DFT results

| Crystal | Symmetry | System | Method | Remark | Result |
|---|---|---|---|---|---|
| Li2PdIn | F-43m | averaged over orientations, single crystal with fully diffuse surfaces | RPBE + a Boltzmann size-effect model | not checked against measurements; its bulk resistivity comes from a calculation that missed its lab check | ρ_film (5 nm, 295 K) 18.5 μΩ·cm; ρ_film (10 nm, 295 K) 14.1 μΩ·cm; ρ_film (20 nm, 295 K) 11.7 μΩ·cm; ρ_film (50 nm, 295 K) 10.4 μΩ·cm |
| Au₂Y | #139 | (110) top surface, current along [1-11], single crystal with fully diffuse surfaces | r2SCAN + a Boltzmann size-effect model | not checked against measurements; its bulk resistivity comes from a calculation that missed its lab check | ρ_film (5 nm, 295 K) 23.2 μΩ·cm; ρ_film (10 nm, 295 K) 16.7 μΩ·cm; ρ_film (20 nm, 295 K) 13.2 μΩ·cm |
| Cu₂La | #191 | averaged over orientations, single crystal with fully diffuse surfaces | RPBE + a Boltzmann size-effect model | not checked against measurements; its bulk resistivity comes from a calculation that missed its lab check | ρ_film (5 nm, 295 K) 32.4 μΩ·cm; ρ_film (10 nm, 295 K) 26.1 μΩ·cm; ρ_film (20 nm, 295 K) 22.9 μΩ·cm; ρ_film (50 nm, 295 K) 21.1 μΩ·cm |
| B19 AuCd | Pmma | (111) top surface, current along [1-10], single crystal with fully diffuse surfaces | r2SCAN + a Boltzmann size-effect model | not checked against measurements; its bulk resistivity comes from a calculation that missed its lab check | ρ_film (5 nm, 295 K) 14.7 μΩ·cm; ρ_film (10 nm, 295 K) 11.2 μΩ·cm; ρ_film (20 nm, 295 K) 9.18 μΩ·cm |
| CuMg₂ | #70 | (011) top surface, current in that plane and perpendicular to [100], single crystal with fully diffuse surfaces, with a the shortest axis and c the longest | r2SCAN + a Boltzmann size-effect model | not checked against measurements; its bulk resistivity comes from a calculation that missed its lab check | ρ_film (5 nm, 295 K) 20.0 μΩ·cm; ρ_film (10 nm, 295 K) 14.2 μΩ·cm; ρ_film (20 nm, 295 K) 10.8 μΩ·cm |
| B1 titanium monocarbide | - | (001) top surface, current in that plane and perpendicular to [110], single crystal with fully diffuse surfaces | r2SCAN + a Boltzmann size-effect model | not checked against measurements; its bulk resistivity comes from a calculation that missed its lab check | ρ_film (5 nm, 295 K) 26.2 μΩ·cm; ρ_film (10 nm, 295 K) 19.9 μΩ·cm; ρ_film (20 nm, 295 K) 16.0 μΩ·cm |
| AlCTa₂ MAX phase | - | (10-10) top surface, current along [-12-10], single crystal with fully diffuse surfaces | r2SCAN + a Boltzmann size-effect model | not checked against measurements; its bulk resistivity comes from a calculation that missed its lab check | ρ_film (5 nm, 295 K) 17.6 μΩ·cm; ρ_film (10 nm, 295 K) 14.1 μΩ·cm; ρ_film (20 nm, 295 K) 12.0 μΩ·cm |
| LuOs₂Si₂ | #139 | (111) top surface, current in that plane and perpendicular to [1-10], single crystal with fully diffuse surfaces | r2SCAN + a Boltzmann size-effect model | not checked against measurements; its bulk resistivity comes from a calculation that missed its lab check | ρ_film (5 nm, 295 K) 26.2 μΩ·cm; ρ_film (10 nm, 295 K) 22.0 μΩ·cm; ρ_film (20 nm, 295 K) 19.8 μΩ·cm |
| AlLuPd | #189 | (10-11) top surface, current in that plane and perpendicular to [-12-10], single crystal with fully diffuse surfaces | PBEsol + a Boltzmann size-effect model | not checked against measurements; its bulk resistivity comes from a calculation that missed its lab check; the lattice has imaginary phonons at 295 K in one or more functionals | ρ_film (5 nm, 295 K) 53.2 μΩ·cm; ρ_film (10 nm, 295 K) 42.2 μΩ·cm; ρ_film (20 nm, 295 K) 37.0 μΩ·cm |
| PPd₅Zn | #123 | (001) top surface, current along [100], single crystal with fully diffuse surfaces | r2SCAN + a Boltzmann size-effect model | not checked against measurements; its bulk resistivity comes from a calculation that missed its lab check | ρ_film (5 nm, 295 K) 25.7 μΩ·cm; ρ_film (10 nm, 295 K) 19.7 μΩ·cm; ρ_film (20 nm, 295 K) 16.3 μΩ·cm |
| rutile iridium dioxide | - | averaged over orientations, single crystal with fully diffuse surfaces | RPBE + a Boltzmann size-effect model | not checked against measurements; its bulk resistivity comes from a calculation that missed its lab check | ρ_film (5 nm, 295 K) 22.0 μΩ·cm; ρ_film (10 nm, 295 K) 16.3 μΩ·cm; ρ_film (20 nm, 295 K) 13.1 μΩ·cm; ρ_film (50 nm, 295 K) 11.2 μΩ·cm |
| tetragonal yttrium dicarbide | #139 | (101) top surface, current in that plane and perpendicular to [010], single crystal with fully diffuse surfaces | r2SCAN + a Boltzmann size-effect model | not checked against measurements; its bulk resistivity comes from a calculation that missed its lab check | ρ_film (5 nm, 295 K) 20.6 μΩ·cm; ρ_film (10 nm, 295 K) 16.3 μΩ·cm; ρ_film (20 nm, 295 K) 14.0 μΩ·cm |
| AgPt₅Si | #123 | averaged over orientations, single crystal with fully diffuse surfaces | RPBE + a Boltzmann size-effect model | not checked against measurements; its bulk resistivity comes from a calculation that missed its lab check | ρ_film (5 nm, 295 K) 24.4 μΩ·cm; ρ_film (10 nm, 295 K) 19.9 μΩ·cm; ρ_film (20 nm, 295 K) 17.5 μΩ·cm; ρ_film (50 nm, 295 K) 16.1 μΩ·cm |
| B₃Nb₂ | #63 | (010) top surface, current along [001], single crystal with fully diffuse surfaces | r2SCAN + a Boltzmann size-effect model | not checked against measurements; its bulk resistivity comes from a calculation that missed its lab check | ρ_film (5 nm, 295 K) 13.6 μΩ·cm; ρ_film (10 nm, 295 K) 11.3 μΩ·cm; ρ_film (20 nm, 295 K) 10.0 μΩ·cm |
| γ′-AlCu₃ | - | (001) top surface, current in that plane and perpendicular to [100], single crystal with fully diffuse surfaces, with the a axis shorter than b | r2SCAN + a Boltzmann size-effect model | not checked against measurements; its bulk resistivity comes from a calculation that missed its lab check | ρ_film (5 nm, 295 K) 9.74 μΩ·cm; ρ_film (10 nm, 295 K) 7.78 μΩ·cm; ρ_film (20 nm, 295 K) 6.57 μΩ·cm |
| β-MoB | Cmcm | (001) top surface, current along [100], single crystal with fully diffuse surfaces | r2SCAN + a Boltzmann size-effect model | not checked against measurements; its bulk resistivity comes from a calculation that missed its lab check | ρ_film (5 nm, 295 K) 29.3 μΩ·cm; ρ_film (10 nm, 295 K) 22.7 μΩ·cm; ρ_film (20 nm, 295 K) 19.3 μΩ·cm |